Q: What does r2SCAN with HSE06 band edges give for substitutional vanadium on the Ge site in Sr5Ge2N6 (C2/c) (remark: further charges may be stable)?
A: The number of unpaired electrons per defect of charge +1 is 0.00 and the number of unpaired electrons per defect of charge 0 is 1.

Q: What does r2SCAN with HSE06 band edges give for substitutional Al on the Si site in Y3CuSiS7 (P6_3) (remark: further charges may be stable)?
A: The number of unpaired electrons per defect of charge 0 is 1 and the number of unpaired electrons per defect of charge -1 is 0.00.

Q: What does r2SCAN with HSE06 band edges give for substitutional Ru on the Nb site in trigonal LN (remark: further charges may be stable)?
A: The number of unpaired electrons per defect of charge -3 is 0.00.

Q: What does r2SCAN with HSE06 band edges give for substitutional Mg on the In site in silver indium tungstate (P2/c) (remark: further charges may be stable)?
A: The number of unpaired electrons per defect of charge 0 is 1 and the number of unpaired electrons per defect of charge -1 is 0.00.